Computed values

## Ti3SiC2 in P63/mmc, O trapped at a vacancy of C, O next to 6 Ti
PBEsol on rescaled r²SCAN geometries results
remark: not checked against measurements; the lowest interstitial has a host atom off its site, which may take a high barrier to reach
binding energy of interstitial oxygen to the vacancy excluding ZPE (positive for attraction): 3.39 eV
O–vacancy binding energy (relative to interstitial O, positive for attraction, with r2SCAN ZPE correction): 3.37 eV